Simulation summary

Task: estimate the mBEEF result for CaTlInPbBr6 (R3).
Answer: direction-averaged hole mass mh (harmonic mean) 4.090 m_e

Task: estimate the r2SCAN meta-GGA result for CaCdC4N4S4 (C2) (remark: doubtful: the cell and its end members may not have kept one structure).
Answer: enthalpy of mixing ΔH_mix from the C2/c end members CaC2N2S2 and CdC2N2S2 6.637 meV atom⁻¹

Q: What does r2SCAN+rVV10 give for the (10-11) surface of Sc4S (R-3m) (11.7 Å film)?
A: The density of electronic states g(E) within roughly 0.2 eV on either side of the Fermi level is 1.064 states/eV per atom.

Task: estimate the rVV10 result for Pt3Cu2Al10 (C2/m, #12) (remark: doubtful: the k-mesh, or the interpolation on it, may be too coarse).
Answer: density of electronic states g(E) within roughly 0.4 eV on either side of the Fermi level 0.361 states/eV per atom

Task: estimate the DD-r2SCANH result for a Ti dopant on a Si site (TiSi) in chalcopyrite zinc silicon arsenide (with 12.5% titanium).
Answer: calculated largest spacing between adjacent energy levels near the Fermi level 1.482 eV and calculated ε(lowest unoccupied) − ε(highest occupied) 1.482 eV
Experimentally, undoped ZnSiAs2 (chalcopyrite, I-42d) has a band gap of 1.7 eV (300 K, direct).

Task: estimate the DFT (PBEsol) result for Cu2P (Fm-3m, #225).
Answer: formation energy from the elements -0.11 eV per atom

Q: What does DFT (PBEsol) give for a Sb dopant on a Te site (SbTe) (site 1 of 2) in PbSn5Te6 (C2/m, #12) (1-in-18 replacement)?
A: The calculated ε(lowest unoccupied) − ε(highest occupied) is 0.000 eV.

Q: What does SevenNet-l3i5+D3(BJ) (machine-learned potential) give for RbNa2Au3Sb2 (R-3m)?
A: The G_Hill is 10.83 GPa, the isotropic Young's modulus in the Voigt–Reuss–Hill (VRH) scheme is 29.00 GPa, the single-crystal elastic constant C11 is 49.29 GPa, the single-crystal elastic constant C12 is 32.61 GPa, the single-crystal elastic constant C13 is 22.66 GPa and the single-crystal elastic constant C33 is 30.76 GPa.

Task: estimate the HSE06 hybrid DFT result for AgCu2I4 (C2, #5).
Answer: density of electronic states g(E) within roughly 0.4 eV on either side of the Fermi level 0.564 states/eV per atom

Q: What does RS-DDH give for NaLiScSbS4 (P2/m, #10)?
A: The calculated band gap is 2.08 eV.

Task: estimate the r2SCAN+SOC result for a Sb dopant on a Si site (SbSi) in SrRh2SiGe (Cmme, #67) (1-in-6 replacement).
Answer: density of electronic states g(E) within roughly 0.4 eV on either side of the Fermi level 0.514 states/eV per atom

Task: estimate the PBEsol+DMFT result for Sc substituting for La in LaCuO3 (R-3c) (1 in 8).
Answer: highest long-lived on-site d-electron moment in the paramagnetic (PM) phase 0.135 μ_B and largest unscreened (instantaneous) d-shell local moment 0.942 μ_B